Task: estimate the PET-OMat-S (machine-learned potential) result for CaHgBr2 (space group R-3m, #166).
Answer: energy of formation -1.63 eV per atom

Experimentally, unstrained SiC (4H, P63mc) has a refractive index of 2.712. Experimentally, unstrained SiC (phase not stated) has an electronic permittivity of 6.7 (approximate) and a size of the birefringence of 0.043 (single crystal, at 589 nm).
Task: estimate the r2SCAN meta-GGA result for 10H-SiC (space group P3m1, #156) (+1% uniaxial strain along [0001], other dimensions held).
Answer: lowest optical phonon at the zone centre (negative if imaginary) 93.40 cm⁻¹, mean electronic relative permittivity 6.643, long-wavelength refractive index (mean over directions) 2.577 and birefringence (extraordinary less ordinary index) 0.057

In the lab, TaB2 (P6/mmm) shows a formation enthalpy of -52 kcal/mol (AlB2 type, 298 K).
Q: What does AM05+SOC give for AlB2-type TaB2 (space group P6/mmm, #191) (remark: doubtful: it includes the strain energy of another functional's geometry)?
A: The energy of formation is -0.72 eV per atom.

Q: What does PET-OMAD-S (machine-learned potential) give for LuRu (space group Pm-3m, #221)?
A: The energy of formation is -0.37 eV per atom.

Q: What does DFT (PBEsol) give for ordered NaLaS0.5Se1.5 (space group P3m1, #156)?
A: The hole mass (harmonic mean over directions) is 0.796 m_e, the shear modulus (Hill average) is 15.53 GPa, the Young's modulus (Hill average) is 40.93 GPa, the elastic constant C11 is 78.31 GPa and the elastic constant C12 is 24.95 GPa.

Q: What does DFT (PBEsol) give for Cd2ZnS3 (space group P3m1, #156)?
A: The lowest optical phonon at the zone centre (negative if imaginary) is 37.98 cm⁻¹.

Q: What does DFT-LDA give for AlSiS3 (space group P-31m, #162)?
A: The volume is 18.8 Å³ per atom.

Task: estimate the PET-MAD-S 1.6+D3(BJ) (machine-learned potential) result for Ga6AsP3Sb2 (space group P1).
Answer: bulk modulus 67 GPa

Task: estimate the DFT-LDA result for ZrHfGeS6 (space group P3m1, #156).
Answer: energy of formation -1.25 eV per atom

Task: estimate the HSEsol result for MgTiF6 (space group R-3, #148).
Answer: calculated band gap 6.97 eV

Q: What does optB88-vdW give for BaPdSb2 (space group Cmcm, #63) (remark: doubtful: it includes the strain energy of another functional's geometry)?
A: The energy of formation is -0.69 eV per atom.

Q: What does r2SCAN+D3(BJ)-ATM give for Sr2SiO4 (space group Fddd)?
A: The volume is 15.0 Å³ per atom.

Experiment gives ZrS2 (hexagonal, P-3m1) a density of 3.82 g/cm³ (298 K).
Task: estimate the r2SCAN+D3(BJ) result for ZrS2 (space group R-3m, #166).
Answer: lattice constant a 3.673 Å, lattice constant c 35.39 Å, density 3.744 g/cm³, mean distance to the nearest neighbour 2.563 Å, shortest distance from Zr to its first shell of neighbours 2.563 Å and longest distance from Zr to its first shell of neighbours 2.563 Å

Q: What does DFT (PBEsol) give for Na2YCuI5Br (space group P1, #1)?
A: The energy of formation is -1.30 eV per atom.

Task: estimate the HSE06 hybrid DFT result for Hg3S2Se (space group Cmc2_1, #36).
Answer: calculated band gap 0.25 eV

Q: What does r2SCAN meta-GGA give for YSc2AlN4 (space group R-3m, #166) (+1.6% biaxial strain in the (10-10) plane, other dimensions held)?
A: The energy relative to the unstrained cell is 8.956 meV/atom and the mean in-plane stress, positive in tension is 7.580 GPa.

Task: estimate the r2SCAN+D3(BJ) result for Au4H4SeS3 (space group Cm, #8) (remark: without LO-TO splitting).
Answer: top optical phonon 2513 cm⁻¹

Q: What does r2SCAN meta-GGA give for Ni7Ag (space group Fm-3m) (remark: without LO-TO splitting)?
A: The top optical phonon is 315 cm⁻¹.

Task: estimate the DFT (PBEsol) result for Y2TiNbGe2 (space group P-4m2, #115) (remark: without LO-TO splitting).
Answer: top optical phonon 278 cm⁻¹

Experimentally, unstrained Al2O3 (corundum (sapphire), R-3c) has a thermal conductivity of 36 W/(m K) (298 K).
Q: What does DFT (PBEsol) give for theta-Al2O3 (space group C2/m) (+2.4% uniaxial strain along [100])?
A: The lowest optical phonon at the zone centre (negative if imaginary) is 182.0 cm⁻¹, the mean lattice thermal conductivity at 300 K is 34.90 W/(m K) and the mean lattice thermal conductivity at 300 K with a single isotope of each element is 34.96 W/(m K).

Q: What does DFT (PBEsol) give for Sc2Ni4BCSi2 (space group Amm2, #38)?
A: The bulk modulus is 193 GPa.

Task: estimate the WC result for Hf2TaVC4 (space group Cmmm, #65) (remark: doubtful: it includes the strain energy of another functional's geometry).
Answer: energy of formation -0.73 eV per atom

Task: estimate the r2SCAN meta-GGA result for MoTaAlC (space group P63mc).
Answer: resistivity from phonons at 300 K (in the basal plane) 15.36 μΩ cm, resistivity from phonons at 300 K (along c) 55.22 μΩ cm, electron-phonon coupling constant λ 0.398 and electrons' mean free path at 300 K 7.004 nm

Q: What does rev-vdW-DF2 give for ZnGa2STe2Se (space group P1, #1) (-0.8% biaxial strain in the (100) plane)?
A: The volume is 26.9 Å³ per atom.